Calculated properties

Q: What does DD-PBE0 on HSE06 geometries give for a defect pair of substitutional La on the Zr site and an interstitial H atom in ordered Hf0.5Zr0.5O2 (Pc) (polar orthorhombic phase, Hf and Zr in alternate (001) planes, charge -1, spin 1/2, about C1 symmetry, nucleus: Hf with 7 O at 2.04 to 2.25 Å, 3.46 Å from the atom with the most spin) (remark: hardly checked against measurements for such a metal; this charge is never the stable one; the isotropic part lacks core polarization)?
A: The isotropic ¹⁷⁷Hf hyperfine coupling a is 11.4 MHz and the axial ¹⁷⁷Hf hyperfine coupling b (A∥ = a + 2b) is -0.40 MHz.